Calculated properties

r2SCAN meta-GGA gives substitutionally Hf-doped Zn2SnO4 (P4122) (6.25% of Zn sites, 1.5×10²¹ cm⁻³) (periodic array of neutral dopants, site beside 6 O, at the undoped r2SCAN lattice, second-lowest competing form, moved to the site beside 4 O, site symmetry 2) (remark: not checked against measurements) a relative energy versus the ground-state form with site point symmetry 2 of 0.50 eV, an average distance from Hf to its nearest neighbors of 1.953 Å, a d_min(Hf–NN) of 1.942 Å, a maximum nearest-neighbor (NN) distance d_max of Hf of 1.964 Å and a distance of Hf from the ideal lattice position of 0.01 Å.